Task: estimate the MS-B86bl result for Y2ZrN3 (space group P-3m1) (at 4 GPa).
Answer: density of states within about 0.2 eV of the Fermi level 0.181 states/eV per atom

Q: What does r2SCAN meta-GGA give for Sr2CuZn (space group R3m) (+1.2% uniaxial strain along [11-20])?
A: The density of states within about 0.2 eV of the Fermi level is 0.667 states/eV per atom, the mean Fermi velocity is 5.213 10⁵ m/s, the energy relative to the unstrained cell is 0.356 meV/atom and the uniaxial stress, positive in tension is 0.263 GPa.

Q: What does DFT-LDA give for PdPt2TeS4Se (space group P1)?
A: The density of states within about 0.2 eV of the Fermi level is 0.286 states/eV per atom.

Task: estimate the r2SCAN+SOC result for Pd2InCu3 (space group P4/mmm) (on the lattice of Pd2AgCu3).
Answer: density of states within about 0.2 eV of the Fermi level 0.312 states/eV per atom

Task: estimate the r2SCAN meta-GGA result for YSc2 (space group R-3m).
Answer: density of states within about 0.2 eV of the Fermi level 1.832 states/eV per atom, mean Fermi velocity 2.028 10⁵ m/s, Drude plasma energy (mean over directions) 3.040 eV, Drude plasma energy (in the basal plane) 3.085 eV, Drude plasma energy (along c) 2.947 eV and resistivity times mean free path, ρλ (mean over directions) 12.76 10⁻¹⁶ Ω m²

Task: estimate the r2SCAN+D3(BJ) result for BaCdAgGe2 (space group I-4m2).
Answer: density of states within about 0.2 eV of the Fermi level 0.246 states/eV per atom

Task: estimate the AM05 result for rock-salt ScN.
Answer: density of states within about 0.2 eV of the Fermi level 0.027 states/eV per atom

Q: What does AM05 give for ZrPt3Si2 (space group P6/mmm)?
A: The density of states within about 0.2 eV of the Fermi level is 0.723 states/eV per atom.